* elemental silicon, Al–Pt defect pair (AlSi–PtSi), charge 0, spin 1/2, about C1 symmetry, nucleus: Si with 1 Pt at 2.34 Å and 3 Si at 2.34 to 2.39 Å, 4.02 Å from the atom with the most spin: DD-PBE0 on HSE06 geometries net spin on the atom (in its Voronoi cell) 0.079 electrons
* InGaZnO₄ in the amorphous state, Zn atom (bonded to 4 O; to 5 O without the defect; 2.34 Å from the defect) at interstitial H (charge +1; as a hydroxyl; nearest metals Zn at 2.3 Å, Zn at 2.3 Å, Zn at 2.6 Å, Zn at 2.6 Å and In at 2.8 Å): LAK on r²SCAN geometries (remark: such values missed their lab check; a learned potential made the glass) quadrupole coupling C_Q of ⁶⁷Zn 19.7 MHz